PBEsol+DMFT gives Co₂TeSeS₂ (P2₁) (2:2 superlattice) (remark: doubtful: the result may owe much to the strain of another method's geometry) a maximum long-time d-shell magnetic moment in the paramagnetic phase of 0.444 μB and an effective mass enhancement of 1.590. PBEsol+DMFT predicts that PtPdGe (P4/nmm) has a maximum long-time d-shell magnetic moment in the paramagnetic phase of 0.014 μB, a max. d-shell μ_inst of 0.707 μB and an effective mass enhancement of 1.017. PBEsol+DMFT predicts that Ir₃PtNi₂ (P3m1) has a maximum long-time d-shell magnetic moment in the paramagnetic phase of 0.414 μB, a max. d-shell μ_inst of 1.065 μB and an effective mass enhancement of 1.486. PBEsol+DMFT predicts that Nb₂Ta₂Co₆AgIr (R3m) (1:1 superlattice) has a maximum long-time d-shell magnetic moment in the paramagnetic phase of 0.282 μB, a max. d-shell μ_inst of 1.771 μB and an effective mass enhancement of 1.337. PBEsol+DMFT predicts that FeWP₂ (P6₃/mmc) has a maximum long-time d-shell magnetic moment in the paramagnetic phase of 0.341 μB, a max. d-shell μ_inst of 1.645 μB and an effective mass enhancement of 1.358. PBEsol+DMFT gives TiNi₄ (R3̄m) a maximum long-time d-shell magnetic moment in the paramagnetic phase of 0.319 μB, a max. d-shell μ_inst of 1.649 μB and an effective mass enhancement of 2.093. PBEsol+DMFT gives CaCo₂SiGe (I4mm) a maximum long-time d-shell magnetic moment in the paramagnetic phase of 0.098 μB, a max. d-shell μ_inst of 1.369 μB and an effective mass enhancement of 1.248. PBEsol+DMFT gives TaRhCoCd (I-4m2) a maximum long-time d-shell magnetic moment in the paramagnetic phase of 0.210 μB, a max. d-shell μ_inst of 1.448 μB and an effective mass enhancement of 1.277. PBEsol+DMFT gives NbRu (P4/mmm) a maximum long-time d-shell magnetic moment in the paramagnetic phase of 0.130 μB, a max. d-shell μ_inst of 1.722 μB and an effective mass enhancement of 1.164. PBEsol+DMFT predicts that CuAl₂Ru₂ (P4/m) (1:1 superlattice) has a maximum long-time d-shell magnetic moment in the paramagnetic phase of 0.118 μB, a max. d-shell μ_inst of 1.401 μB and an effective mass enhancement of 1.195. PBEsol+DMFT predicts that MnCoN2 (P-4m2) (2 + 2 superlattice) has a maximum long-time d-shell magnetic moment in the paramagnetic phase of 1.025 μB, a max. d-shell μ_inst of 2.213 μB and an effective mass enhancement of 2.058. PBEsol+DMFT gives IrCo₂Ni₂ (P4/m) (1:1 superlattice) a maximum long-time d-shell magnetic moment in the paramagnetic phase of 0.734 μB, a max. d-shell μ_inst of 1.616 μB and an effective mass enhancement of 1.911. PBEsol+DMFT predicts that CoAlGe (P4/nmm) has a maximum long-time d-shell magnetic moment in the paramagnetic phase of 0.242 μB, a max. d-shell μ_inst of 1.352 μB and an effective mass enhancement of 1.417. PBEsol+DMFT gives CaCoAuSiGe (Imm2) (1:1 superlattice) a maximum long-time d-shell magnetic moment in the paramagnetic phase of 0.678 μB, a max. d-shell μ_inst of 1.488 μB and an effective mass enhancement of 2.006. PBEsol+DMFT gives Co₆AlGa (P4/nmm) (2:2 superlattice) a maximum long-time d-shell magnetic moment in the paramagnetic phase of 0.887 μB, a max. d-shell μ_inst of 1.616 μB and an effective mass enhancement of 2.097. PBEsol+DMFT gives MnCo₂ (Fd3̄m) a maximum long-time d-shell magnetic moment in the paramagnetic phase of 3.710 μB and a max. d-shell μ_inst of 3.839 μB. PBEsol+DMFT gives PrFeGe₃ (I4mm) a maximum long-time d-shell magnetic moment in the paramagnetic phase of 0.187 μB, a max. d-shell μ_inst of 1.685 μB and an effective mass enhancement of 1.236. PBEsol+DMFT predicts that MnAlB (C2/m) has a maximum long-time d-shell magnetic moment in the paramagnetic phase of 0.209 μB, a max. d-shell μ_inst of 1.868 μB and an effective mass enhancement of 1.345. PBEsol+DMFT gives RuO₂ (P4₂/mnm) a maximum long-time d-shell magnetic moment in the paramagnetic phase of 0.678 μB, a max. d-shell μ_inst of 1.669 μB and an effective mass enhancement of 1.692. PBEsol+DMFT predicts that MoNi₃ (P6₃/mmc) has a maximum long-time d-shell magnetic moment in the paramagnetic phase of 0.254 μB, a max. d-shell μ_inst of 1.802 μB and an effective mass enhancement of 1.342. PBEsol+DMFT predicts that WCr₂ (Fd3̄m) has a maximum long-time d-shell magnetic moment in the paramagnetic phase of 0.268 μB, a max. d-shell μ_inst of 1.939 μB and an effective mass enhancement of 1.176. PBEsol+DMFT predicts that Rb₂MnBr₂Cl₂ (Cmm2) (2:2 superlattice) (remark: not the ground state) has a maximum long-time d-shell magnetic moment in the paramagnetic phase of 4.844 μB and a max. d-shell μ_inst of 4.859 μB. PBEsol+DMFT predicts that La₂CoNiCu₂Si₄ (P4mm) (1:1 superlattice) has a maximum long-time d-shell magnetic moment in the paramagnetic phase of 0.115 μB, a max. d-shell μ_inst of 1.364 μB and an effective mass enhancement of 1.124. PBEsol+DMFT predicts that TiAu₅ (Cmmm) has a maximum long-time d-shell magnetic moment in the paramagnetic phase of 0.668 μB, a max. d-shell μ_inst of 1.736 μB and an effective mass enhancement of 1.451.